Compound  Symmetry  expt.  Theory  Result
thallium lead lanthanum bromide TlPbLaBr6  #163  -  r2SCAN shifted to the HSE06 gap+SOC  refractive index perpendicular to the c axis at 589 nm 2.07; c-axis refractive index at 589 nm 2.01
barium manganese arsenide Ba2MnAs2  #72  -  r2SCAN+rVV10 shifted to the HSE06 gap  a-axis refractive index at 589 nm 3.33; refractive index at 589 nm for light polarized along b 3.28; c-axis refractive index at 589 nm 4.02
thallium zinc tin sulfide Tl2ZnSnS4  #121  -  r2SCAN+rVV10 shifted to the HSE06 gap  refractive index perpendicular to the c axis at 589 nm 2.94; c-axis refractive index at 589 nm 3.15
Sr4SbSe2Cl  #139  -  r2SCAN+rVV10 shifted to the HSE06 gap  refractive index perpendicular to the c axis at 589 nm 2.71; c-axis refractive index at 589 nm 2.66
UB12H12  #159  -  r2SCAN shifted to the HSE06 gap  refractive index perpendicular to the c axis at 589 nm 1.61; c-axis refractive index at 589 nm 2.24
K2CdGeTe4  #121  -  r2SCAN+rVV10 shifted to the HSE06 gap  refractive index perpendicular to the c axis at 589 nm 3.05; c-axis refractive index at 589 nm 3.50
ReHCl6  #2  -  r2SCAN+rVV10 shifted to the HSE06 gap  refractive index at 589 nm in a direction 41° from the a axis 1.97; n (λ = 589 nm, E at 22° to b) 2.49; principal index of refraction at λ = 589 nm with vibration direction 11° from c 2.94
AcIO5  #15  -  r2SCAN shifted to the HSE06 gap  refractive index at 589 nm for light polarized along b 1.90; principal index of refraction at λ = 589 nm with vibration direction 4° from c 1.94; refractive index nearly perpendicular to (100) at a wavelength of 589 nm 1.94
InB3O6  Ibam  -  r2SCAN shifted to the HSE06 gap  a-axis refractive index at 589 nm 1.74; refractive index at 589 nm for light polarized along b 1.78; c-axis refractive index at 589 nm 1.81
AgP3O8  #12  -  r2SCAN shifted to the HSE06 gap  refractive index at 589 nm for light polarized along b 1.66; refractive index at 589 nm in a direction 27° from the a axis 1.67; principal index of refraction at λ = 589 nm with vibration direction 30° from c 1.71
Sr9As4S15  #160  -  r2SCAN+rVV10 shifted to the HSE06 gap  refractive index perpendicular to the c axis at 589 nm 2.46; c-axis refractive index at 589 nm 2.42
C11H10N2  #2  -  r2SCAN+rVV10 shifted to the HSE06 gap  refractive index at 589 nm in a direction 25° from the a axis 1.53; principal index of refraction at λ = 589 nm with vibration direction 33° from c 1.95; n (λ = 589 nm, E at 35° to b) 2.10
hodgkinsonite (Zn2MnSiO4(OH)2)  -  refractive index 1.742 (hodgkinsonite, at 589 nm)  r2SCAN+U shifted to the HSE06 gap  principal index of refraction at λ = 589 nm with vibration direction 36° from c 1.73; refractive index at 589 nm for light polarized along b 1.74; refractive index at 589 nm in a direction 42° from the a axis 1.74
Ag2CdSnBr6  R3  -  r2SCAN+rVV10 shifted to the HSE06 gap  refractive index perpendicular to the c axis at 589 nm 2.34; c-axis refractive index at 589 nm 2.33
C12H9O3PSe  #161  -  r2SCAN+rVV10 shifted to the HSE06 gap  refractive index perpendicular to the c axis at 589 nm 1.90; c-axis refractive index at 589 nm 1.88
barium tungsten phosphide Ba3WP4  #61  -  r2SCAN+rVV10 shifted to the HSE06 gap  a-axis refractive index at 589 nm 3.77; refractive index at 589 nm for light polarized along b 3.51; c-axis refractive index at 589 nm 3.26